DFT results

According to DFT (r2SCAN), Fe5Pd6Ge (Immm, orthorhombic) has a formation energy from the elements of -0.16 eV per atom. At the DFT (r2SCAN) level, InGa4Al2Sb7 (R3m, rhombohedral) shows a theoretical density of 5.146 g/cm3, an average nearest-neighbour interatomic distance of 2.672 angstrom, a lattice parameter a of 4.393 angstrom, a unit-cell edge length c of 75.32 angstrom and an average of the 4 shortest interatomic distances from the Sb site of 2.691 angstrom. According to hybrid DFT (HSE06), Au2CdSiS2Se2 (C2, monoclinic) has a formation energy from the elements of -0.36 eV per atom. At the hybrid DFT (HSE06) level, InGaB2P4 (P1, triclinic) shows a theoretical direct band gap of 1.257 eV. At the HSEsol level, antimony(III) sulfide (R-3c, rhombohedral) shows a theoretical direct band gap of 1.832 eV and a 50th-percentile optical transition energy of 4.441 eV. When Sb2S3 (Pnma) is measured, the smallest direct gap is 1.72 eV (single crystal, optical absorption). According to DFT-PBEsol, Fe7Ni (Cmmm) (+2.4% biaxial strain in the (001) plane) has a net magnetic moment μ of 2.04 Bohr magnetons per atom. According to DFT-PBEsol, MoPd2Ag (P4/mmm, tetragonal) (at p = 16 GPa) has a mean atomic volume of 14.4 A^3/atom. At the DFT (r2SCAN) level, Mn8Zn (I4/mmm, tetragonal) (remark: doubtful) shows a mean density of states in a window of roughly ±0.2 eV centred on EF of 0.838 states/eV per atom, a DOS spin polarization near EF of 11.33 % and a largest atomic spin magnetic moment of 2.716 μ_B. According to DFT (r2SCAN), Mn4Si7 (P-4c2, tetragonal) (uniaxial strain ∥ [001]: +1.6%, transverse dimensions constant) (remark: without LO-TO splitting) has a highest optical phonon frequency at Γ of 538 cm-1. At the RPA@r2SCAN level, Ir5Pt (Cmmm, orthorhombic) shows a formation energy from the elements of 0.03 eV per atom. At the PET-MAD-S 1.6 (machine-learned potential) level, Fr3RbAg4 (Pmmm, orthorhombic) (remark: without LO-TO splitting) shows a highest optical phonon frequency at Γ of 68 cm-1. According to MACE-MPA-0 (machine-learned potential), VHg (R-3m, rhombohedral) (remark: not the ground state; without LO-TO splitting) has a highest optical phonon frequency at Γ of 156 cm-1.